Simulation summary

According to HSE, Mg on Ga's site next to Zn on Ga's site in wurtzite GaN [P63mc] (charge 0, spin 1, about Cs symmetry, nucleus: Mg with 4 N at 2.02 to 2.09 Å, part of the defect, 2.09 Å from the atom with the most spin) (remark: probably depends on the cell's size; the isotropic part lacks core polarization) has a ²⁵Mg Fermi contact term a_iso of 2.79 MHz and a ²⁵Mg axial hyperfine parameter b (A∥ = a + 2b) of -0.64 MHz.